Calculated properties

Formula  System  Method  Remark  Result
wurtzite GaN doped with 8.33% Gd on the cation sites  (0001) film at 0% biaxial strain, one quasi-random Ga44Gd4N48 cell  DFT-r2SCAN  the same calculation in r2SCAN+rVV10 missed its lab check  ε$_{∞}$,⊥ 5.64; high-frequency dielectric constant parallel to the c axis 5.78
amorphous indium gallium zinc oxide with an atomic ratio of In:Ga:Zn = 3:1:2  Zn atom (bonded to 4 O; 3.63 Å from the defect) at an O vacancy holding two H (charge +2; as one H on metal and a hydroxyl; the missing O was bonded to 2 In and 1 Ga; nearest metals In at 2.1 Å, In at 2.4 Å, Ga at 2.4 Å, Ga at 3.2 Å and Zn at 3.5 Å)  LAK on r2SCAN geometries  such values missed their lab check; a learned potential made the glass  QCC C_Q for Zn-67 24.9 MHz
methylated amorphous SiO2 (a model of SiOCH), with 2.8 Si-CH3 and 1.4 OH per nm²  reaction O-H* + Ru(EtCp)(dmpd) → O-Ru(EtCp)* + Hdmpd (Ru(EtCp)(dmpd) = (2,4-dimethylpentadienyl)(ethylcyclopentadienyl)ruthenium), 1.45 nm² cell, gas at 10 Pa  transition-state theory on ωB97M-V//r2SCAN+rVV10  not checked against measurements; one patch of a glass that a learned potential made; the slab may have a lower form  E$_{a}$ for desorption of the gaseous product (Arrhenius, 250 °C) 1.59 eV; log10(k$_{des}$/s⁻¹) of the gaseous product at 250 °C 4.4
single Au atom adsorbed on monolayer MoS$_{2}$  -  r2SCAN+rVV10  -  d$_{min}$(adatom–S) at the saddle point of the lowest-energy hopping path 2.60 angstrom; transition-state height above the clean surface's topmost atom, for the lowest-barrier hop 2.02 angstrom; atoms-in-molecules (AIM) charge at the saddle point of the minimum-barrier hop 0.03 e; unsigned Hirshfeld spin moment of the adatom in the transition state for the easiest hop 0.55 Bohr magnetons
cassiterite (O$_{2}$Sn)  point defect Sb$_\text{Sn}$, charge +1, no free-carrier scattering, 1e20 defects/cm³  PBEsol (partly with r2SCAN force constants) + T-matrix and Boltzmann transport  the same calculation in r2SCAN missed its lab check on dopants that give free carriers  mean phonon-defect scattering rate τ⁻¹ at 1.5 THz from the mass perturbation V$_{M}$ alone 0.00071 ns⁻¹; mean phonon-defect scattering rate τ⁻¹ at 2 THz from the mass perturbation V$_{M}$ alone 0.0029 ns⁻¹; mean phonon-defect scattering rate τ⁻¹ at 3 THz from the mass perturbation V$_{M}$ alone 0.042 ns⁻¹; mean phonon-defect scattering rate τ⁻¹ at 4 THz from the mass perturbation V$_{M}$ alone 0.064 ns⁻¹; mean phonon-defect scattering rate τ⁻¹ at 6 THz from the mass perturbation V$_{M}$ alone 0.048 ns⁻¹; mean phonon-defect scattering rate τ⁻¹ at 8 THz from the mass perturbation V$_{M}$ alone 0.086 ns⁻¹
near-interfacial nitrogen vacancy in the Al$_{2}$O$_{3}$/GaN(0001) system  1.5 Å into the GaN from interface 1, the Ga face, (0001), of GaN against Al2O3  DFT-HSE06  one site in one model; one charge is only metastable; the defect moves or rebonds away from this site; includes a wider rearrangement of the stack; this method missed its lab check  E(+1/0) − E$_{V}$, with E$_{V}$ of GaN 3.91 eV; E(+1/-1) − E$_{V}$, with E$_{V}$ of GaN 3.32 eV
amorphous InGaZnO4 of low density (5.24 g/cm³)  O atom (bonded to 1 In, 1 Ga and 1 Zn at 1.86 to 2.11 Å), defect-free, quenched sample 8  DFT-r2SCAN  such values missed their lab check; a learned potential made the glass  oxygen-17 quadrupolar coupling C_Q 3.18 MHz; EFG asymmetry parameter η 0.08
amorphous InZnO_x (In/Zn = 5/1)  In atom (bonded to 5 O at 2.08 to 2.24 Å) (the lower in coupling of 2 such), defect-free, quenched sample 2  r2SCAN with semicore states  such values missed their lab check, which had only other elements; a learned potential made the glass  ¹¹⁵In NQCC (C_Q) 262 MHz